{"formula": "monoclinic HfO₂", "case": "interstitial W, net spin 1 μB at charge +3 and 0 μB at charge +2", "xc": "DFT-HSE06", "mass-weighted displacement ΔQ between charge states +3 and +2 [amu^½ Å]": 2.56, "peak atomic displacement for the +3/+2 charge-state pair [angstrom]": 0.10}
{"formula": "densified form of amorphous SiO₂", "case": "reaction Si-O + H2 → Si-H + H-O of one molecule with one Si-O bond, at one 1.65 Å bond picked for a low transition state, with the attacked Si bonded to 4 O, and the leaving O to 2 Si at an angle of 123° to the bond", "xc": "r²SCAN+rVV10", "remark": "the glass is a bond-switching model", "zero-point correction ΔE_ZPE for the intact molecule adjacent to the bond before reaction (vs. isolated molecule and pristine glass) [eV]": 0.08, "zero-point energy (ZPE) contribution to the transition state energy, referenced to the isolated molecule and the empty glass [eV]": 0.10, "ZPE-corrected minus uncorrected reaction energy (both measured from the free gas and the empty glass) [eV]": 0.25}